Simulation summary

| Crystal | Space group | System | Functional | Remark | Result |
|---|---|---|---|---|---|
| BaCuGe3 | I4mm, no. 107 | lanthanum substitutional on barium, substituted fraction x = 1/5 | DFT-PBEsol | - | DOS within ~0.4 eV of EF 0.282 states/eV per atom |
| MnCo4Ga3 | R-3m, no. 166 | aluminum substitutional on gallium (14-fold site), substituted fraction x = 1/12 | DFT-r2SCAN | - | DOS within ~0.4 eV of EF 0.577 states/eV per atom; total spin moment ms of the cell 21.97 Bohr magnetons; maximum site-projected spin moment 3.175 Bohr magnetons |
| ordered Ba0.5Ca0.5 | R-3m, no. 166 | neutral nitrogen interstitial, 32-site supercell | DFT-r2SCAN | - | DOS within ~0.4 eV of EF 1.336 states/eV per atom |
| LaIrIn4 | Pmma | - | vdW-DF-C09 | - | DOS within ~0.4 eV of EF 0.423 states/eV per atom |
| CaYPd6 | P-6m2 | neutral Y interstitial, 24-atom cell | DFT-HSE06 | - | DOS within ~0.4 eV of EF 0.241 states/eV per atom |
| La4Pt3Zn | Pmm2, no. 25 | - | DFT-r2SCAN | - | DOS within ~0.4 eV of EF 0.776 states/eV per atom |
| LaNiN | P42/mmc, no. 131 | palladium substitutional on nickel, doped with 12.5% palladium | optB88-vdW | - | DOS within ~0.4 eV of EF 0.529 states/eV per atom |
| Eu4NiPtCu2Al8 | Cm | - | DFT-HSE06 | - | DOS within ~0.4 eV of EF 0.391 states/eV per atom; electron spin polarization in an energy window around EF 6.33 %; maximum site-projected spin moment 6.959 Bohr magnetons |
| Ti7Al | Fm-3m, no. 225 | neutral vacancy on the titanium sublattice (next to 12 Ti), 32-site supercell | DFT (LDA) | - | DOS within ~0.4 eV of EF 1.380 states/eV per atom |
| Bi2Te3-type In2Te3 | - | selenium substitutional on indium, substituted fraction x = 1/14 | rVV10 | - | DOS within ~0.4 eV of EF 0.400 states/eV per atom |
| Ti4C3Bi | P63/mmc, no. 194 | hafnium substitutional on titanium (6-fold site), doped with 12.5% hafnium | r2SCAN+SOC | - | DOS within ~0.4 eV of EF 0.474 states/eV per atom |
| Sn2Si4GeC | Pm, no. 6 | - | N12 | - | DOS within ~0.4 eV of EF 0.143 states/eV per atom; Sn2Ge5C–Sn2Si5C mixing energy (Pm endmembers as reference) -4.231 meV atom⁻¹ |
| LaAg3In2 | P63/mmc, no. 194 | neutral indium-on-silver antisite (11-fold site), 36-site supercell | DFT-r2SCAN | - | DOS within ~0.4 eV of EF 0.382 states/eV per atom |
| Y5Sb3 | P63/mcm, no. 193 | - | OFR2 | - | DOS within ~0.4 eV of EF 0.770 states/eV per atom |
| AuCu2SiS4 | I-42m, no. 121 | neutral vacancy on the silicon sublattice, 32-site supercell | DFT-PBEsol | doubtful: the average over energy may be far from the value at the Fermi level itself, and can even change the other way | DOS within ~0.4 eV of EF 0.569 states/eV per atom |
| ScZrRh6 | P4/mmm, no. 123 | neutral vacancy on the scandium sublattice, 32-site supercell | DFT-PBEsol | - | DOS within ~0.4 eV of EF 0.964 states/eV per atom |